First-principles data

dissociation of adsorbed NH3 into adsorbed NH2 and H on CH2CHCH2-precovered Mo(110) (2.7 CH2CHCH2 per nm²), lateral cell area: 1.12 nm² | optB88-vdW//rev-vdW-DF2 (remark: the same calculation in rev-vdW-DF2 missed its lab check on clean surfaces' barriers; the barrier may be too high, as the path starts above the reactants' lowest state) | forward barrier E_a,fwd, referenced to the adsorbed reactant 0.87 eV | activation energy of the reverse reaction from the separately adsorbed products 1.82 eV | coverage-induced shift of the transition-state energy from its clean-surface value, both relative to the gas phase 0.30 eV
the reaction cyclo[C(CHCH3)CHCHCHCHCH]* → cyclo[C(CHCH2)CHCHCHCHCH]* + H* on Ru(0001) precovered with 2.0 CN per nm², 1.02 nm² cell | rev-vdW-DF2 (remark: this method missed its lab check on clean surfaces' barriers) | forward barrier E_a,fwd, referenced to the adsorbed reactant 0.70 eV | activation energy of the reverse reaction from the separately adsorbed products 1.03 eV | coverage-induced shift of the transition-state energy from its clean-surface value, both relative to the gas phase -0.14 eV